First-principles data

DFT (r2SCAN) gives a Ti interstitial defect (Ti_{i}) in zincblende GaAs a distance from the Ti atom to its nearest neighbour, Ga (charge +2) of 2.62 Å and a distance from the Ti atom to its nearest neighbour, Ga (charge +1) of 2.59 Å.